{"compound": "hexagonal ordered SrMg0.5Zn1.5", "space_group": "P-6m2", "method": "r2SCAN, from the optical spectrum", "plasma frequency of the conduction electrons [eV]": 5.30}
{"compound": "rhombohedral YIr2Al", "space_group": "R-3m", "method": "PBEsol", "magnetic moment [μB/atom]": 0.00}
{"compound": "tetragonal KLi2NbS4", "space_group": "I-42m", "method": "G0W0@r2SCAN", "smallest direct quasiparticle gap from G0W0 on top of r2SCAN [eV]": 3.77, "offset of the smallest direct gap above the band gap in G0W0 starting from r2SCAN [eV]": 0.00}
{"compound": "cubic ErMg3", "space_group": "Pm-3m", "method": "PBEsol", "V/N [A^3/atom]": 24.3}